Calculated properties

compound & symmetry & system & method & remark & heat of formation [eV/atom] \\
\hline
RhIrNb$_2$ & P4/mmm, no. 123 & - & GGA-PBEsol & - & -0.5 \\
W5As4 & I4/m & - & r²SCAN & - & 0.0 \\
GaAl2C & P63/mmc & - & GGA-PBEsol & - & 0.0 \\
La$_4$Ba$_4$Sb$_3$As & Amm2, no. 38 & - & r²SCAN+SOC & - & -1.1 \\
TiSe$_2$O$_6$ & P2$_1$/c, no. 14 & - & LDA & doubtful: it includes the strain energy of another functional's geometry & -1.8 \\
Fe$_2$YO$_6$ & P-31m, no. 162 & - & GGA-PBEsol & - & -2.0 \\
AgCuHPS$_4$ & P1, no. 1 & - & GGA-PBEsol & - & -0.2 \\
SnGeS$_2$Se$_2$ & P2$_1$/m, no. 11 & sheet, 1 layer & rev-vdW-DF2 & doubtful: it includes the strain energy of another functional's geometry & -0.2 \\